| formula | symmetry | system | method | remark | valence band maximum below the vacuum level [eV] |
|---|---|---|---|---|---|
| ordered SnS1.75Se0.25 | Cm | atomically thin sheet, 2-layer slab | PBE+D3 | doubtful | 6.55 |